PBEsol run on CoRhPtNi (Pmmm) finished: density of states within about 0.2 eV of the Fermi level = 1.264 states/eV per atom, mean Fermi velocity = 3.147 10⁵ m/s, spin polarisation near the Fermi level = -30.35 %, largest spin moment on one atom = 1.874 μB
r2SCAN run on GeV2C2Sn (I-4m2) finished: density of states within about 0.2 eV of the Fermi level = 0.592 states/eV per atom, spin polarisation near the Fermi level = 66.82 %, largest spin moment on one atom = 1.430 μB